First-principles data

Compound	Space group	Case	Method	Remark	Result
bare θ-TaN(0001), ending in Ta	-	ordered monolayer of the carboxylic acid C19H38O2 (R-COOH → RCOO* + ½ H2, R = octadecyl), 3.84 molecules per nm², 2 per cell	rev-vdW-DF2	not checked against measurements; the uncoated surface has a lower, rebuilt form; a carboxylate has bent over, and binds through its carbon too; a packing with broken molecules is lower, so the layer may not last	average reaction energy per adsorbate (uncoated surface and gas as reference, negative = favourable) -4.70 eV; ΔE_rxn per unit area (vs uncoated surface + gas, negative if exothermic) -18.1 eV/nm²
monoclinic Ga2O3	-	Cl–Mg defect pair (Cl(O)–Mg(Ga)), charge +1, spin 1/2, on the O site with 3 Ga at a mean 1.91 Å and the Ga site with 6 O at a mean 2.00 Å, about C1 symmetry, nucleus: Mg with 5 O at 1.95 to 2.17 Å and 1 Cl at 2.40 Å, part of the defect, 2.17 Å from the atom with the most spin	HSE06	the isotropic part lacks core polarization	isotropic part of the ²⁵Mg hyperfine tensor 1.81 MHz; axial component b of the ²⁵Mg hyperfine tensor (A∥ = A_iso + 2b) -0.27 MHz
4H-SiC	-	Sc–Sc defect pair (Sc(Si)–Sc(Si)), 4H polytype, charge -1, spin 1/2, on the quasi-cubic site of Si and the quasi-cubic site of Si, about C1 symmetry, nucleus: C with 2 Si at 1.81 to 1.82 Å and 2 Sc at 2.09 to 2.12 Å, with the most spin	PBEsol on HSE06 geometries	-	carbon-13 contact hyperfine coupling 18.7 MHz; b(¹³C) (where A∥ = a + 2b) 29.3 MHz; ∫(ρ↑ − ρ↓) dV over the atom's Voronoi cell 0.321 electrons
ordered In0.25Al0.75P	P-43m, #215	Ba incorporated on the Al sublattice, an ordered alloy	HSE06	a further charge may be stable; not checked against measurements	q_max (stable charge states) 2 e; lower limit of the stable charge states -1 e
MoSi2	I4/mmm, #139	(001) cleavage through a layer of substitutional Hf on Mo sites, C11b structure, 2.44 Hf per nm² or 1 per 4 primitive cells of the plane, neutral cell, cut between atomic planes 1.33 Å apart, with Si outermost on both sides	PBEsol on rescaled r²SCAN geometries	not checked against measurements	change in unrelaxed cleavage energy per Hf atom with respect to the pristine crystal -0.64 eV; rigid-block cohesive strength estimated at the separation of maximum traction in r2SCAN 34.2 GPa; relative change in peak traction compared with the pure crystal, estimated at the r2SCAN peak opening -4.6 %
ordered Mg0.5Zn0.5Se	P-4m2, #115	Ar interstitial defect, an ordered alloy	r²SCAN+rVV10	-	Q_Bader(Ar), q = +2 -0.07 e; Q_Bader(Ar), q = 0 -0.16 e
H2* + F* → HF* + H* on Ir(211) (14.6 F/nm² precoverage)	-	1.09 nm² cell	r²SCAN+rVV10//rev-vdW-DF2	the same calculation in rev-vdW-DF2 missed its lab check on clean surfaces' barriers; an adsorbed state may be short-lived; the layer rearranges into a lower form than its reference; the layer has a lower arrangement that the search missed; the layer rearranges into a higher form than its reference, and a lower one may exist; the top lies below the separated reactants or products	ETS − E(separately adsorbed products) 1.28 eV
HfSiO4	I41/amd, #141	F–vacancy defect pair (F(O)–Va(Hf)), charge -1, atom: Hf with 7 O at 1.97 to 2.28 Å and 1 F at 2.43 Å, 2.4 Å from the defect	HSE06 ΔSCF on r²SCAN geometries	such values missed their lab check, which had only other elements; the frozen core may make Hf's shifts 10 to 20% too large	Hf 4f core-level shift (CLS) referenced to the ideal bulk crystal -0.32 eV